Simulation summary

crystal; system; functional; remark; result
hydroxylated α-cristobalite SiO₂(101) (single silanols, 4.9 OH/nm²); "reaction Ge-O-H* + Sn(NMe2)4 → Ge-O-Sn(NMe2)3* + HNMe2 (next cycle's ligand exchange; following O-H* + GeCl4 → O-GeCl3* + HCl and then O-GeCl3* + H2O → O-GeCl2(OH)* + HCl and then O-GeCl2(OH)* + H2O → O-GeCl(OH)2* + HCl and then O-GeCl(OH)2* + H2O → O-Ge(OH)3* + HCl; the grafted Ge is bonded to one O of the surface), A_cell = 1.63 nm²"; r2SCAN+rVV10; -; "TS bond length of the new H-N bond 1.38 Å; TS bond length of the new Sn-O bond 2.50 Å; TS bond length of the scissile O-H bond 1.14 Å; TS bond length of the scissile Sn-N bond 2.12 Å; saddle-point imaginary-mode frequency (lower bound) 523 cm⁻¹"
θ-TaN(0001), with a full layer of NH in the places of the next N; reaction N-H* + SiMe3(NMe2) → N-SiMe3* + HNMe2 (first ligand exchange), 0.89 nm² cell; r2SCAN+rVV10; its electronic state is in doubt; "transition-state interatomic distance of the H–N bond made in the reaction 1.03 Å; transition-state interatomic distance of the Si–N bond made in the reaction 2.32 Å; d(N–H) at the TS (bond cleaved) 2.23 Å; d(Si–N) at the TS (bond cleaved) 1.99 Å; lower bound on the imaginary mode frequency at the first-order saddle point 116 cm⁻¹"